Au1 S2 Ta1 (P-6m2)
functional: r2SCAN
shear elastic modulus: 51.4 GPa
Young's modulus of elasticity: 135 GPa
Poisson's ratio: 0.31
crystallographic density D_x: 9.88 g cm⁻³
hydrostatic bulk modulus: 111 GPa
elastic anisotropy (universal index): 2.0